C7H8IN (P2_12_12_1) was studied in r²SCAN+rVV10, where its distance to the next valence band equals 0.00 eV. Within r²SCAN, Ga6PtMg2 (C2/m) is found to have a width of hyperbolic range of 0.00 eV and a mean interband ε2 from 800 to 2500 nm of 54.